Formula, Space group, Case, Method, Remark, Surface energy [J m⁻²]
tetragonal Sr2Cu (100), No. 140, 11.4 Å thick film, r2SCAN, "doubtful: the cells may differ in a second way, such as a distortion that only some of them made, so their differences needn't come from the stated change", 0.35
cubic ScZrIrAg (110), No. 216, 7.0 Å thick film, r2SCAN, -, 1.37
tetragonal Sc4ZrN4 (101), No. 87, 11.4 Å thick film, PET-MAD-S 1.6 (machine-learned potential), -, 2.12
tetragonal SrPbSe2 (110), No. 123, 12.3 Å thick film, BLYP, doubtful: it includes the strain energy of another functional's geometry, 0.12
orthorhombic copper germanium selenide (100), No. 36, 11.7 Å thick film, r2SCAN, -, 0.25
hexagonal UPt3 (0001), -, 7.4 Å thick film, HSE06, doubtful: it includes the strain energy of another functional's geometry, 1.06
tetragonal ordered Mg0.5Zn0.5Sc (110), No. 99, 11.1 Å thick film, HSE06, doubtful: it includes the strain energy of another functional's geometry, 1.07
monoclinic Mg3MoN4 (100), No. 12, 9.0 Å thick film, r2SCAN+D3(BJ), -, 0.95
CoPtNi2Al2, P4mm, "(110) surface, 6.0 Å film", HSE06, doubtful: it includes the strain energy of another functional's geometry, 1.56
orthorhombic ordered Si1.5Ge0.5C (100), No. 31, 9.3 Å thick film, LDA, doubtful: it includes the strain energy of another functional's geometry, 1.89
orthorhombic ordered ZnSe0.4Te0.6 (100), No. 44, 4.2 Å thick film, r2SCAN+D4+SOC, doubtful: it includes the strain energy of another functional's geometry, 0.35
calcium metagermanate perovskite (100), No. 62, 8.0 Å thick film, PBEsol, -, 1.22